When Mn4Co8ZnIn3 [Pm-3m] (+1% biaxial strain in the (110) plane) is calculated with HSE06, the mean density of states in a window of roughly ±0.4 eV centred on EF is 0.434 states/eV per atom, the degree of spin polarisation around EF is -50.56 % and the highest spin moment of any atom is 3.948 μB. We ran MACE-MPA-0 (machine-learned potential) on K5PtAuO2 [P4/mmm] (remark: without LO-TO splitting) and found that its highest Γ-point phonon frequency is 432 cm^-1. We ran WC on PbGeSi₄N₈ [Pm, no. 6] (remark: doubtful: it includes the strain energy of another functional's geometry) and found that its formation energy from the elements is -0.63 eV per atom. When Pd3CuIn2 [P3m1] is calculated with SevenNet-0 (machine-learned potential) (remark: without LO-TO splitting), the highest Γ-point phonon frequency is 205 cm^-1. When Fe₂Co₉Pd [P3m1, no. 156] is calculated with MACE-MPA-0 (machine-learned potential) (remark: without LO-TO splitting), the highest Γ-point phonon frequency is 240 cm^-1. When TiCrFe₂Ir₂Al₂ [P4̄m2, no. 115] is calculated with SevenNet-l3i5 (machine-learned potential) (remark: not the ground state), the G_VRH is 69.78 GPa, the VRH Young's modulus is 189.2 GPa, the c11 is 327.9 GPa, the c12 is 158.5 GPa, the c13 is 192.8 GPa and the c33 is 237.9 GPa. When fcc Ar [Fm3̄m, no. 225] (under an applied pressure of 2 GPa) is calculated with r²SCAN+D3(BJ) (remark: doubtful), the length of lattice vector a is 4.865 Å, the theoretical density is 2.304 g/cm³, the mean NN distance is 3.440 Å, the smallest first-neighbour distance of argon is 3.440 Å, the longest Ar bond length in the first coordination shell is 3.440 Å and the ΔV/V is -22.46 %. When Ar (fcc, Fm-3m) at ambient pressure is measured, a = 5.32 Å (34 K). When Ar (solid, Fm-3m) at ambient pressure is measured, the density is 1.67 g/cm³. We ran rev-vdW-DF2 on C₇H₅As [Pc, no. 7] (remark: doubtful) and found that its hole effective mass (harmonic mean over directions) is 1.729 mₑ.